* ScNi2Si2 in I4/mmm, (112) surface, sites: 2: RPA, on RPBE's structures adsorption energy of CO in the RPA -1.27 eV
* cubic niobium(IV) carbide, (1 0 0) face, sites: 2: RPA, on RPBE's structures adsorption energy of CO in the RPA -0.55 eV